Computed values

At the hybrid DFT (HSE06) level, indium(III) nitride (InN) shows a ΔE_f of 0.07 eV atom⁻¹. In the lab, InN (P63mc) shows a formation enthalpy of -4.6 kcal/mol, or -0.0997 eV/atom (wurtzite, 298 K).

At the DFT (PBEsol) level, Ni₂TiZrGe₂ (Pmn2₁, No. 31) shows a ΔE_f of -0.79 eV atom⁻¹.